clean monoclinic HfO2(-111) surface, one impact of a neutral 25 eV F atom, at normal incidence, lateral offsets 0.80 Å from O (1.2 Å down from the top) and 1.59 Å from Hf (1.2 Å down from the top), surface at 0 K, at F_max on the projectile | RPBE on r2SCAN geometries (remark: not checked against measurements; one trajectory, not a mean) | potential energy relative to the slab at rest and the projectile at infinity 10.12 eV
initially bare Cu(111), after adding 9.1 Cl per nm², one impact of a neutral 15 eV Ar atom, incident along the normal, aimed at a point 0.1 Å from the middle of the widest gap between the top atoms, on a line that passes 0.09 Å from Cu 0.5 Å below the top and 1.39 Å from Cu 2.5 Å below the top, slab at 0 K, at the moment of the greatest force on the projectile | RPBE on r2SCAN geometries (remark: not checked against measurements; one trajectory, not a mean) | potential energy relative to the slab at rest and the projectile at infinity 11.38 eV
(100) face of TiN with no adsorbed species, one impact of a neutral 50 eV Ar atom, normally incident, offset 0.1 Å from the centre of the widest interatomic gap at the top, straight-line path 1.40 Å from an outermost N and 1.58 Å from a second outermost N, Ts = 0 K, at maximum projectile force | PBEsol on r2SCAN geometries (remark: not checked against measurements; one trajectory, not a mean) | potential energy relative to the slab at rest and the projectile at infinity 19.34 eV
Mo(110) covered by a half-monolayer O adlayer in threefold hollows, (2×1) periodicity, one impact of a neutral 15 eV Ar atom, θin = 0°, aimed 0.1 Å from the topmost atom, here O, along a line 0.10 Å from O 1.1 Å above the top and 1.65 Å from Mo in the top level, surface at 0 K, at peak projectile force | PBEsol on r2SCAN geometries (remark: not checked against measurements; one trajectory, not a mean) | potential energy relative to the slab at rest and the projectile at infinity 6.42 eV
self-supported h-BN sheet one atomic layer thick, one impact of a neutral 5 eV F atom, incident along the normal, on a line that passes 0.71 Å from B at the top and 0.73 Å from N at the top, slab at 0 K, at the moment of the greatest force on the projectile | r2SCAN+rVV10 on r2SCAN geometries (remark: not checked against measurements; one trajectory, not a mean) | potential energy relative to the slab at rest and the projectile at infinity 2.18 eV
partially F-exchanged Cl–Si(100)-(2×1), one Cl per dimer atom before 6.8 exchanges of Cl for F per nm², one impact of a neutral 25 eV Ar atom, incident along the surface normal, on a trajectory passing 1.31 Å from the Si atom 2.5 Å below the top and 0.63 Å from the Si atom 3.8 Å below the top, substrate at 0 K, at the moment of maximum force on the projectile | PBEsol on r2SCAN geometries (remark: not checked against measurements; one trajectory, not a mean) | potential energy relative to the slab at rest and the projectile at infinity 9.30 eV
amorphous SiO2 slab bearing 1.4 free OH groups per square nanometer, one impact of a neutral 50 eV Ar atom, 30° from the surface normal, b = 1.65 Å from O (0.6 Å below top) and b = 1.90 Å from Si (1.2 Å below top), T_slab = 0 K, at the peak-force instant of the projectile | PBEsol on r2SCAN geometries (remark: not checked against measurements; one trajectory, not a mean; a learned potential made the glass) | potential energy relative to the slab at rest and the projectile at infinity 21.58 eV
reconstructed clean β-Si3N4(0001), one impact of a neutral 50 eV Ar atom, at normal incidence, lateral offsets 0.67 Å from N (0.5 Å down from the top) and 1.64 Å from Si (0.9 Å down from the top), surface at 0 K, at F_max on the projectile | RPBE on r2SCAN geometries (remark: not checked against measurements; one trajectory, not a mean) | potential energy relative to the slab at rest and the projectile at infinity 9.89 eV
bare MgO(100), one impact of a neutral 50 eV Ar atom, incident along the normal, on a line that passes 0.62 Å from O at the top and 1.48 Å from Mg at the top, slab at 0 K, at the moment of the greatest force on the projectile | RPBE on r2SCAN geometries (remark: not checked against measurements; one trajectory, not a mean) | potential energy relative to the slab at rest and the projectile at infinity 17.12 eV
amorphous Al2O3 with fluorine, reconstructed, one impact of a neutral 15 eV Ar atom, straight down the normal, aimed 1.32 Å off the F atom sitting 0.7 Å above the top and 1.45 Å off the Al atom sitting 0.5 Å below the top, slab at 0 K, at the point of strongest force on the projectile | RPBE on r2SCAN geometries (remark: not checked against measurements; one trajectory, not a mean; a learned potential made the glass) | potential energy relative to the slab at rest and the projectile at infinity 5.97 eV